Simulation summary

Formula	Symmetry	Case	observed	Theory	Remark	Result
Cu2ZnSiSSe3	Cm	(010) surface, 3.8 Å film	-	hybrid DFT (HSE06)	-	calculated lowest direct band-gap energy E_dir 3.136 eV
monoclinic Ga2Se3	-	-	Ga2Se3 (phase not stated): formation enthalpy -406 kJ/mol	DFT (PBEsol)	-	formation enthalpy -0.6 eV atom⁻¹
Cs3KAg2Sb2	Pm	-	-	r2SCAN+SOC	-	volume per atom 41 Å³ per atom
GeSi6C6Sn	Cm	neutral Li interstitial, 42-atom cell, from the pure elements	-	MACE-MPA-0 (machine-learned potential)	-	E_f 0.9 eV
YScIrZn	F-43m	-	-	PET-OMAD-S (machine-learned potential)	-	lowest Γ-point phonon frequency excluding acoustic modes (imaginary reported as negative) 89.78 cm-1
Fe3Pt intermetallic	No. 166	Ag atom occupying a Pt lattice site, substituted fraction x = 1/8	-	DFT (r2SCAN)	-	substitution energy 1.8 eV
La5CoIn intermetallic	No. 123	-	-	DFT (r2SCAN)	-	electronic density of states near the Fermi level (within about 0.4 eV) 1.081 states/eV per atom
Cr3W3Pt2 intermetallic	No. 155	-	-	SevenNet-0 (machine-learned potential)	-	aggregate shear-wave velocity VS 1.811 km s⁻¹; Debye characteristic temperature from elastic data 250.3 K
GdPdIn intermetallic	No. 157	neutral Pd vacancy (9-fold site), 27 atoms per supercell	-	DFT (PBEsol)	-	mean outward displacement of first-shell atoms from the defect site 0.009 Å; displacement d_max of the most displaced host atom 0.033 Å
CrPtPd6 intermetallic	No. 123	-	-	rev-vdW-DF2	-	electronic density of states near the Fermi level (within about 0.4 eV) 1.414 states/eV per atom; spin polarization near the Fermi level 29.70 %; max. atomic spin moment ms 2.807 Bohr magnetons
Zr4CoCu3 intermetallic	No. 25	-	-	DFT-LDA	-	electronic density of states near the Fermi level (within about 0.4 eV) 1.011 states/eV per atom
cubic V2ZrO7	No. 205	Pd atom occupying a Zr lattice site, substituted fraction x = 1/4	undoped V2ZrO7 (Pa-3): optical gap 2.05 eV (ceramic, 298 K, UV-vis absorption)	hybrid DFT (HSE06)	-	calculated maximum gap around the Fermi energy 2.942 eV; calculated energy gap between occupied and unoccupied states 2.942 eV
SnTi2S2SeTe3	No. 1	-	-	DFT-LDA	-	electronic density of states near the Fermi level (within about 0.4 eV) 0.456 states/eV per atom
magnesium mercury zinc selenide Mg2HgZn2Se5	No. 160	-	-	DFT (r2SCAN)	-	hole conductivity effective mass (directional harmonic mean) 0.351 mₑ
Sn2MnSbO8	No. 65	neutral O vacancy (next to 1 Mn, 1 Sb and 1 Sn), 24-atom supercell, elemental reference states	-	DFT (r2SCAN)	-	E_f 3.5 eV
Yb2Si2O7	No. 12	N atom occupying an O lattice site (site 1 of 3), 7.14% N-doped	-	hybrid DFT (HSE06)	doubtful: this method may have relaxed the cell to another structure than the given one	electronic density of states near the Fermi level (within about 0.4 eV) 0.365 states/eV per atom
V6MoSi	Pm-3	-	-	OFR2	-	electronic density of states near the Fermi level (within about 0.4 eV) 0.930 states/eV per atom
SrCa2YPt intermetallic	No. 10	K atom occupying a Sr lattice site, substituted fraction x = 1/6	-	TM	-	electronic density of states near the Fermi level (within about 0.4 eV) 0.783 states/eV per atom
Ga2ZnCu2Se4S	No. 8	-	-	DFT (r2SCAN)	-	volume per atom 21 Å³ per atom
PtSn2S4Se2	-	neutral Sn vacancy (next to 3 S and 3 Se) in a sheet, 27 atoms per supercell	-	rev-vdW-DF2	doubtful	CBM depth below vacuum 5.4 eV
Hf8C3N3	No. 2	-	-	DFT (r2SCAN)	-	a 4.563 Å; b 5.626 Å; c lattice constant 8.566 Å
PdNiSn intermetallic	No. 11	(001)-oriented surface, slab thickness = 12.4 Å	-	DFT (PBEsol)	-	E_vac − EF 4.5 eV
ordered Mg2.5Zn0.5Ga	No. 194	Li atom occupying a Zn lattice site, substituted fraction x = 1/6	-	N12	doubtful: it includes the strain energy of another functional's geometry	substitution energy 0.1 eV
iron cobalt germanide Fe5CoGe6	No. 10	neutral Ge vacancy (next to 2 Co and 4 Fe), 24 atoms per supercell	-	DFT (r2SCAN)	-	electronic density of states near the Fermi level (within about 0.4 eV) 0.592 states/eV per atom; spin polarization near the Fermi level -16.70 %; total spin moment ms of the cell 24.11 Bohr magnetons; max. atomic spin moment ms 2.475 Bohr magnetons